First-principles data

At the HISS level, a silicon vacancy close to the Si(111)/SiO2 interface (7.8 Å from interface 2 into the Si, bonded to 4 Si atoms) (remark: one site in one model; a nearby site is lower; a lower state of another sort isn't counted; the same calculation in HSE06 missed its lab check) shows an E(+1/0) − E_V, with E_V of Si of 0.27 eV, an E(0/-1) − E_V, with E_V of Si of 0.98 eV and an E(-1/-2) − E_V, with E_V of Si of 1.34 eV.
At the HISS level, a silicon vacancy close to the Si(001)/Al2O3 interface (8.6 Å into the Si from interface 2, the lower (001) face of Si against Al2O3, at a site bonded to 4 Si) (remark: one site in one model; a broken-symmetry spin state; the same calculation in HSE06 missed its lab check) shows an E(+1/0) − E_V, with E_V of Si of 0.30 eV and an E(0/-1) − E_V, with E_V of Si of 1.05 eV.
According to HSE06 hybrid DFT, a regular Si-Si bond with 2 added H atoms near the Si4O5N2/Si(001) interface (a-Si4O5N2 side of interface 2, d = 0.1 Å) (remark: one site in one model; a metastable level; the passivant doesn't stay bonded at the defect; the defect moves or rebonds away from this site; includes a wider rearrangement of the stack; this method missed its lab check) has an E(+2/+1) − E_V, with E_V of Si of 0.46 eV.
At the HISS level, interstitial H near the interface of HfO2 on Si(001) (0.7 Å into the amorphous HfO2 from interface 1, the upper (001) face of Si against HfO2, bonded to 1 O at charge +1, bonded to 1 Hf + 1 Si at charge -1) (remark: one site in one model; a metastable level in HSE06; its rebonding leaves an atom further out short of a bond; the same calculation in HSE06 missed its lab check) shows an E(0/-1) − E_V, with E_V of Si of 0.26 eV.
At the TASK level, interstitial H near the interfaces of ZrO2 on an interfacial SiO2 layer on Si(001) (1.4 Å into the amorphous ZrO2 from interface 3, the second SiO2/ZrO2 interface, bound to 1 oxygen atoms in charge +1, to 2 zirconium atoms in charge -1) (remark: one site in one model; not converged with the cell's size; the same calculation in HSE06 missed its lab check) shows an E(+1/-1) − E_V, with E_V of Si of 0.26 eV.
At the TASK level, Ge on Si's site near the interface of HfO2/SiO2 on Si(001) (0.7 Å into the amorphous SiO2 from interface 2, the first interface of SiO2 with HfO2, at a site bonded to 4 O) (remark: one site in one model; one charge is only metastable; includes a wider rearrangement of the stack; not converged with the cell's size; the same calculation in HSE06 missed its lab check) shows an E(0/-2) − E_V, with E_V of Si of -0.05 eV and an E(-1/-2) − E_V, with E_V of Si of -0.58 eV.
At the TASK level, nitrogen vacancy near the interface of silicon (001) with Si2N2O (at a depth of 4.3 Å in amorphous Si2N2O from interface 1, 3-fold coordinated by Si) (remark: one site in one model; the same calculation in HSE06 missed its lab check) shows an E(+1/0) − E_V, with E_V of Si of 0.02 eV and an E(0/-1) − E_V, with E_V of Si of 0.90 eV.
According to TASK, interstitial H near the interface of Si3N4 on Si(111) (0.3 Å into the Si from interface 1, bonded to 1 N at charge +1, bonded to 1 Si at charge -1) (remark: one site in one model; one charge is only metastable; its depth differs with its charge; the same calculation in HSE06 missed its lab check) has an E(+1/0) − E_V, with E_V of Si of 1.22 eV and an E(+1/-1) − E_V, with E_V of Si of 1.21 eV.